Computed values

r2SCAN+rVV10 predicts that the reaction Zn-O-H* + Hf(NMe2)4 → Zn-O-Hf(NMe2)3* + HNMe2 (next cycle's ligand exchange; following O-H* + ZnMe2 → O-ZnMe* + CH4 and then O-ZnMe* + H2O → O-Zn(OH)* + CH4; the grafted Zn is bonded to one O and one OH of the surface) on α-cristobalite SiO2(101) surface with a single-silanol density of 4.9 nm⁻² (A = 1.63 nm² per surface cell) has a Hf–O distance for the bond formed in the reaction, in the product of 1.89 Å.
ωB97M-V//r2SCAN+rVV10 gives hexafluorobutadiene adsorbed on fluorinated monoclinic ZrO2(-111), with 18.0 F per nm² (intact molecule, surface coverage 0.75 nm^-2) (remark: not checked against measurements; the surface is metastable, as it has a lower form) an Ead (negative values indicate attraction to the surface) of -0.65 eV.
r2SCAN+rVV10 predicts that the reaction [C2H5O]* + Ru(tmm)(CO)3 → [C2H5O]Ru(tmm)(CO)2* + CO (Ru(tmm)(CO)3 = tricarbonyl(trimethylenemethane)ruthenium) at a full inhibitor layer of ethanol (bound by EtOH → C2H5O* + ½ H2; 5.9 per nm²), less one molecule per cell, on bare Mo(110) (1.54 nm² cell) (remark: not checked against measurements; the reference layer relaxed to a lower form) has a reaction energy between isolated reactants and isolated products of -0.70 eV.
RPBE//rev-vdW-DF2 predicts that SiCl2OC(CH3)(CHC(CH3)(O)) adsorbed on the Si termination of IrSi(011) (unit cell with b < a < c) (remark: the same calculation in rev-vdW-DF2 missed its lab check; some starts fell apart, so it may be short-lived) has a formation energy, gas references CH4, H2O, SiH4, HCl and H2 of 3.59 eV.
r2SCAN + one-dimensional multiphonon theory with HSE06 coupling gives interstitial F next to interstitial H in monoclinic HfO2 (space group P21/c) (net spin 0 μB at charge 0 and 1 μB at charge -1) (remark: one charge is never the lowest (negative U); one charge would lose its carrier to a band; from an extrapolated curve; such values missed their lab check badly, and real capture can be far faster) a direct multiphonon electron capture cross-section at 300 K, charge state 0 of 1.2e-17 cm².
PBEsol on r2SCAN+rVV10 geometries gives perovskite-structured CaZrO3 (coherently strained (110) film, biaxial ε∥ = 0%, P-1 symmetry, referred to pseudocubic axes with b ≥ a) (remark: not checked against measurements) a mean Born effective charge Z*aa of O of -2.70 e, an average O Born charge Z* parallel to b of -2.77 e and a Born effective charge along c averaged over all O ions of -2.77 e.
ωB97M-V//r2SCAN+rVV10 predicts that the reaction Al(NMe2)* + 2 F* → Al vacancy + AlF2(NMe2)(g) at a top Al atom (originally bonded to 2 O and 2 F) on amorphous Al2O3 with 7.2 F/nm² (surface area of 1.11 nm² per cell) (remark: not checked against measurements; one patch of a glass that a learned potential made; the surface is metastable, as it has a lower form) has a desorption energy of the etching product of 3.10 eV.
a collision-limit estimate on r2SCAN-D4//PBE0-D3(BJ) predicts that the gas-phase reaction TaCl4(NMe2) → TaCl3(NMe2) + Cl (remark: not checked against measurements) has an upper-limit estimate of log10(k∞ / s⁻¹) at T = 200 °C of -24.4, an upper-limit estimate of log10(k∞ / s⁻¹) at T = 300 °C of -17.2 and an upper-limit estimate of log10(k∞ / s⁻¹) at T = 400 °C of -12.2.
ωB97M-V/C-PCM//B3LYP-D4 gives Si–C bond scission in Si(OSiH3)3-CH3, a molecular model of low-k organosilicate glass, via acidic hydrolysis with H3O⁺ in water (microsolvated by 3 additional H2O, c(etchant) = 1 mol/L, direct path without an adduct) (remark: this method missed its lab check; the change with temperature is unreliable; probably too high, as the hydronium must stay beside the bond) a log10 of the Eyring rate constant per bond (s⁻¹) at 80 °C and 1 M etchant of -18.0 and a log10 of the Eyring rate constant per bond (s⁻¹) at 160 °C and 1 M etchant of -14.0.
rev-vdW-DF2 on r2SCAN+rVV10 geometries predicts that the reaction Si-H + H2S → Si-SH + H2 of one molecule with one Si-H bond in Si44N62H26 model of a-SiN:H with 20% hydrogen content (at one 1.48 Å Si–H bond selected for a low product energy, attacked Si coordinated by 1 H and 3 N, leaving H by 1 Si) (remark: not checked against measurements; the glass is a bond-switching model) has an energy of the unreacted molecule adjacent to the bond vs. the isolated molecule and guest-free glass of -0.70 eV.
HSE06 on r2SCAN+rVV10 geometries gives Al_Hf–V_O complex at the 180° (010) domain wall in orthorhombic Pca2_1 Hf0.5Zr0.5O2 (tetragonal pattern preserved, polar layers aligned, layered cation ordering along c, charge state +1, defect at (0, 0, 0) and (0.25, -0.25, -0.25) in the nonpolar parent cell, 3-fold coordinated O site, one defect per 53 Å² of wall area) (remark: not checked against measurements; uncorrected for its images' field, which can attract the wall) a magnitude of the defect energy difference between the two domains of 0.096 eV.
HSE06 gives one H sitting in an O vacancy of amorphous In-Zn oxide having In:Zn = 1:3 (EF = CBM, chemical-potential references ½O2, ½H2) (remark: a learned potential made the glass; not checked against measurements; some of its traps are shallow in r2SCAN, and may ionise in a larger cell) a formation energy spread (1σ) over sites at charge -1 of 0.38 eV.
r2SCAN ΔSCF gives Ga on Si's site next to Te on Si's site in diamond cubic Si (space group Fd-3m) (charge +1, atom: Ga with 3 Si at 2.36 Å and 1 Te at 2.72 Å, part of the defect) (remark: such values missed their lab check, which had only other elements; one k-point can split like atoms by about 0.3 eV) a Ga 2p core-level binding energy shift relative to substitutional Ga on the Si site in charge state -1 of 1.24 eV, a Ga 2p initial-state CLS vs. Ga_Si (q = -1) of 1.13 eV and a final-state contribution to the Ga 2p core-level shift relative to Ga on the Si site in charge state -1 of 0.11 eV.
HSE06 on r2SCAN geometries gives an In atom (neighbours O at 2.01, 2.05, 2.10, 2.14 and 2.49 Å; nearest metal Zn at 2.91 Å; 2.79 Å from the defect) at interstitial H (charge 0; as H on metal; nearest metals In at 2.3 Å, In at 2.5 Å, In at 2.6 Å, Ga at 2.7 Å and In at 2.8 Å) in amorphous InGaZnO4 of low density (4.75 g/cm³) (remark: a learned potential made the glass; the structure isn't a minimum in HSE06; this form is never the stable one in HSE06) an atomic s spin population ρs in the PAW sphere of -0.002 electrons, a spin-up minus spin-down p occupancy of the atom's PAW sphere of -0.002 electrons and a spin-up minus spin-down d occupation in the atom's PAW sphere of -0.001 electrons.
r2SCAN+rVV10 gives 3L MoS2 (AbA/BcB/AbA) (stacking written from the bottom layer up, anion sites capitalized, field-effect doping with two symmetric gates, 300 K electronic temperature, no relaxation upon doping, top vacuum referenced to bottom vacuum, both extrapolated to the midpoint between the two surface atomic planes) (remark: this method missed its lab check) an electrostatic potential step at ne = 3×10¹³ cm⁻² of 0.0 mV.
r2SCAN gives an O-O dimer formed by self-trapped holes (peroxide, defect charge +2) in an amorphous oxide with cation ratio In:Ga:Zn = 1:4:1 (on atoms within a few angstroms of one oxygen site at the valence band top, originally bonded to gallium at 1.82 and 1.91 Å and indium at 2.10 Å) (remark: a learned potential made the glass; not checked against measurements, and a related check on crystals missed; a single hole may be bound too weakly; one site in one model; includes a lasting rearrangement of the glass; the holes would rather be in the valence band) an effective U of the defect of -0.47 eV.
r2SCAN+rVV10 gives the reaction Mo(NtBu)2(NMe2)2 → Mo(NtBu)2(NMe2)* + NMe2* (Mo(NtBu)2(NMe2)2 = bis(tert-butylimido)bis(dimethylamido)molybdenum) at a full inhibitor layer of bis(dimethylamino)dimethylsilane (bound by SiMe2(NMe2)2 → SiC4H12N* + C2H6N*; 1.3 per nm²) on bare W(110) (1.48 nm² cell) (remark: the inhibitors move aside, over an unknown barrier) a Mo–N distance between the reacting atoms in the transition state of 2.94 Å and a N–W distance between the reacting atoms in the transition state of 2.47 Å.
r2SCAN+rVV10 gives the reaction CH3(g) + H* → CH4(g) (abstraction by a radical) at a surface P atom on H-passivated InP(001) with a 2×2 reconstruction (1 H atom per dimer, A_cell = 1.39 nm²) (remark: not checked against measurements) an adsorption energy before reaction, E(adsorbed) − E(separated) of -0.13 eV, an energy of the separated products relative to the separated reactants of -1.36 eV, a product-complex energy relative to the separated reactants (products adsorbed, not yet desorbed) of -1.56 eV and an energy of desorption of the gaseous product of 0.20 eV.
HSE06 predicts that cobalt substituting for hafnium (Co_Hf) in ordered Hf0.5Zr0.5O2 (space group Pc) (ordered alloy, lowest-energy configuration for each charge state) (remark: not checked against measurements) has a relaxation volume (charge state -2, electron reservoir at the VBM) of 2.7 Å3 and a relaxation volume in charge state -2 with the Fermi level at the conduction band minimum of -0.8 Å3.
r2SCAN gives CsCl-type RhAl with a Σ33 (441)[1-10] symmetric tilt grain boundary (remark: not checked against measurements) a work of separation, W_sep of 2.86 J/m².
PBEsol + non-self-consistent spin-orbit coupling on rescaled r2SCAN geometries gives a free-standing 0.54 nm thick (010) film of PtSi (space group Pnma) (3 atomic layers, 300 K, current along [100]) (remark: not checked against measurements) a ballistic Landauer conductance per unit width at μ − EF = -0.2 eV of 4.20 G₀/nm, a ballistic Landauer conductance per unit width at μ − EF = -0.1 eV of 4.44 G₀/nm, a ballistic Landauer conductance per unit width at μ − EF = +0.1 eV of 3.46 G₀/nm and a ballistic Landauer conductance per unit width at μ − EF = +0.2 eV of 3.61 G₀/nm.
PBEsol predicts that randomly distributed Si vacancies in cobalt disilicide (space group Fm-3m) (2.9 defects per 100 lattice sites, i.e. 4% of the Si sublattice) has a density of states at the Fermi level of 0.36 states/(eV atom).
ωB97X-D3(BJ) gives gaseous GeClBr⁺ (doublet, cation of: bromochlorogermylene) a harmonic vibrational frequency of mode 1 of 3 (ascending order) of 116 cm⁻¹, a harmonic vibrational frequency of mode 2 of 3 (ascending order) of 328 cm⁻¹ and a harmonic vibrational frequency of mode 3 of 3 (ascending order) of 489 cm⁻¹.
r2SCAN+rVV10 gives the reaction SiH3Cl(g) → SiH3* + Cl* (dissociative adsorption; SiH3 goes to the C atom and Cl to the Si atom) at an atom of a step's edge and a top atom bonded to it (bare Si and bare C) on otherwise H-terminated 4H-SiC(000-1) with bilayer steps (A = 2.62 nm² per surface cell) (remark: this method missed its lab check on barriers; no saddle was found; the barrier from the intact adsorbed state is unknown) a forward barrier from the beginning of the reaction path of 0.00 eV.